Computed values

According to LDA, TlLiO (P63mc) has an electron effective mass of 0.28 electron masses. At the WC level, In3YLa2S6 (C2/m) (ε_biax = +0.75% in the (010) plane) shows an electron effective mass of 0.77 electron masses. According to rVV10, ordered Al0.5Ga0.5S (Cm) (in the unit cell of AlGaSe2) has an electron effective mass of 0.22 electron masses. At the r2SCAN+D3(BJ) level, C3H3N7O3 (P-1) (+0.8% biaxial strain in the (100) plane) shows an electron effective mass of 9.26 electron masses. At the HSE12 level, PbHOBr (P63mc) shows an electron effective mass of 0.45 electron masses. According to PBEsol+D3, CaSr2BaS4 (Cmmm) (ε_biax = -1% in the (001) plane) (remark: doubtful) has an electron effective mass of 0.38 electron masses. At the rMS-RPBEl level, Ga3InLa4O12 (P-1) shows an electron effective mass of 0.51 electron masses. According to HSE06+D3, AsOF (Cc) has an electron effective mass of 0.84 electron masses. According to PBEsol, Ta2YLaO8 (C2) (ε_biax = +2% in the (001) plane) (remark: doubtful) has an electron effective mass of 1.31 electron masses. According to PBEsol, Zn3Mg2SeSTe3 (C2221) has an electron effective mass of 0.14 electron masses. According to PBEsol, PbB2Te4 (I422) (remark: doubtful) has an electron effective mass of 0.42 electron masses. At the r2SCAN level, TiSi4C5 (R3m) (ε_[1-100] = +1%, uniaxial) shows an electron effective mass of 0.51 electron masses.